According to GGA-PBEsol, a (0001) film of Ru2Ir (about 13 Å thick ({111} on the underlying cubic axes), with Ag for the outermost Ru) has a density of states within about 0.2 eV of the Fermi energy of 0.760 states/eV per atom. According to r²SCAN, the NiAs-type CuSn (10-10) surface (7.1 Å film) has a density of states within about 0.2 eV of the Fermi energy of 0.468 states/eV per atom. At the LDA level, a sheet of NbSTe (R3m) (1 layer) shows a density of states within about 0.2 eV of the Fermi energy of 1.135 states/eV per atom. According to r2SCAN+rVV10, the TiCr2S4 (0 0 1) surface (C2/m, monoclinic) (5.3 Å film) has a density of states within about 0.2 eV of the Fermi energy of 0.406 states/eV per atom, a spin polarization near EF of 71.63 % and a maximum local spin moment of 2.675 μB. According to PBE+D3(BJ), the Bi3Na (0001) surface (P6_3/mmc, hexagonal) (11.2 Å film) has a density of states within about 0.2 eV of the Fermi energy of 0.653 states/eV per atom. According to LDA, a 2D slab of TiZrHfSe6 (P312, trigonal) (1 layer) has a density of states within about 0.2 eV of the Fermi energy of 0.144 states/eV per atom. According to LDA, TiHf2CN2 (I4/mmm, tetragonal) has a density of states within about 0.2 eV of the Fermi energy of 0.282 states/eV per atom. According to LDA, the Ga2InAu2 (0001) surface (P6_3/mmc, hexagonal) (19.7 Å film) (remark: doubtful) has a density of states within about 0.2 eV of the Fermi energy of 0.418 states/eV per atom. At the GGA-PBEsol level, the TiHf2C3 (0 0 1) surface (Immm, orthorhombic) (19.1 Å film) shows a density of states within about 0.2 eV of the Fermi energy of 0.251 states/eV per atom. At the r²SCAN level, Fe2GeSi (P2_1, monoclinic) shows a density of states within about 0.2 eV of the Fermi energy of 0.768 states/eV per atom, a spin polarization near EF of -49.53 % and a maximum local spin moment of 1.577 μB. At the GGA-PBEsol level, the (110) surface of PtNiGeSi (P4mm) (9.4 Å film) shows a density of states within about 0.2 eV of the Fermi energy of 0.245 states/eV per atom. At the r²SCAN level, the NiFeMn (11-20) surface (P3m1, trigonal) (3.7 Å film) (remark: doubtful) shows a density of states within about 0.2 eV of the Fermi energy of 1.627 states/eV per atom. At the rev-vdW-DF2 level, AlGaNAs (P3m1, trigonal) shows a density of states within about 0.2 eV of the Fermi energy of 0.139 states/eV per atom. At the GGA-PBEsol level, the GaMn2B (0 1 0) surface (Pmn2_1, orthorhombic) (19.4 Å film) shows a density of states within about 0.2 eV of the Fermi energy of 0.647 states/eV per atom, a spin polarization near EF of 10.90 % and a maximum local spin moment of 2.665 μB. According to GGA-PBEsol, the VTiO4 (1 0 0) surface (P-42_1m, tetragonal) (9.1 Å film) (remark: doubtful) has a density of states within about 0.2 eV of the Fermi energy of 0.231 states/eV per atom and a spin polarization near EF of 97.34 %. At the LDA level, a (001) film of YS (about 11 Å thick, with La for the outermost Y) shows a density of states within about 0.2 eV of the Fermi energy of 0.481 states/eV per atom.